DFT results

crystal, space group, method, result, measured
AsGa₃N₄, P3m1, GGA-PBEsol, density 5.700 g/cc; mean nearest-neighbour (NN) spacing 1.955 Å; a 3.204 Å; c 11.15 Å; mean As-site bond distance (CN = 4) 2.192 Å, -
SiSn, F-43m, GGA-PBE, density 4.363 g/cc; mean nearest-neighbour (NN) spacing 2.628 Å; a 6.068 Å; minimum distance from Sn to any other atom 2.628 Å, -
In₈N₇P, Cm, GGA-PBE, density 6.331 g/cc; mean nearest-neighbour (NN) spacing 2.206 Å; a 24.61 Å; b 3.640 Å; c 6.347 Å; cell angle beta (conventional cell) 104.9 degrees, -
Ga₃N₂Sb, P3m1, GGA-PBEsol, density 6.157 g/cc; mean nearest-neighbour (NN) spacing 2.079 Å; a 3.163 Å; c 22.35 Å; mean Sb-site bond distance (CN = 4) 3.051 Å, -
PbSi₅C₅Sn, P3m1, GGA-PBEsol, density 5.242 g/cc; mean nearest-neighbour (NN) spacing 1.983 Å; a 3.165 Å; c 19.23 Å; mean Pb-site bond distance (CN = 4) 3.072 Å, -
Ca3Ga, Fm-3m, GGA-PBEsol, density 2.706 g/cc; mean nearest-neighbour (NN) spacing 3.358 Å; a 7.755 Å; mean Ca-site bond distance (CN = 8) 3.358 Å, -
GaAl₅Sb₃As₃, P3m1, r²SCAN, density 4.210 g/cc; mean nearest-neighbour (NN) spacing 2.525 Å; a 4.195 Å; c 20.57 Å; mean Sb-site bond distance (CN = 4) 2.626 Å, -
CuIn, P3m1, GGA-PBE, density 7.796 g/cc; mean nearest-neighbour (NN) spacing 2.634 Å; a 3.172 Å; c 8.719 Å; mean Cu-site bond distance (CN = 12) 2.903 Å, -
wurtzite BeS, P63mc, GGA-PBEsol, density 2.408 g/cc; mean nearest-neighbour (NN) spacing 2.093 Å; a 3.411 Å; c 5.623 Å; minimum distance from Be to any other atom 2.093 Å, "BeS (cubic, F-43m): density 2.36 g/cm³ (298 K)"
AlNbAs2I2, P2/m, r2SCAN+D3(BJ), density 5.478 g/cc; mean nearest-neighbour (NN) spacing 2.618 Å; a 6.402 Å; b 3.833 Å; c 6.618 Å; cell angle beta (conventional cell) 102.3 degrees, -
BaAl2HfO6, R3, GGA-PBE, density 6.692 g/cc; mean nearest-neighbour (NN) spacing 2.003 Å; a 5.366 Å; c 13.91 Å; first-shell ⟨d⟩ at the Al site 1.961 Å, -
InAlN2, P3m1, GGA-PBEsol, density 5.463 g/cc; mean nearest-neighbour (NN) spacing 1.953 Å; a 3.307 Å; c 5.449 Å; mean N-site bond distance (CN = 4) 2.036 Å, -
ScGa₂AlO₆, R3, GGA-PBEsol, density 5.186 g/cc; mean nearest-neighbour (NN) spacing 1.924 Å; a 5.042 Å; c 13.41 Å; mean Ga-site bond distance (CN = 6) 2.012 Å, -
Sn₂SbI, P-6m2, GGA-PBEsol, density 6.166 g/cc; mean nearest-neighbour (NN) spacing 3.139 Å; a 4.282 Å; c 8.243 Å; mean I-site bond distance (CN = 6) 3.398 Å, -
VTi₃Si₈, Pmm2, GGA-PBEsol, density 4.269 g/cc; mean nearest-neighbour (NN) spacing 2.477 Å; a 3.483 Å; b 3.554 Å; c 13.17 Å; mean V-site bond distance (CN = 10) 2.592 Å, -
Zr4CN3, Cmmm, GGA-PBEsol, density 7.229 g/cc; mean nearest-neighbour (NN) spacing 2.285 Å; a 6.482 Å; b 9.161 Å; c 3.241 Å; mean Zr-site bond distance (CN = 6) 2.291 Å, -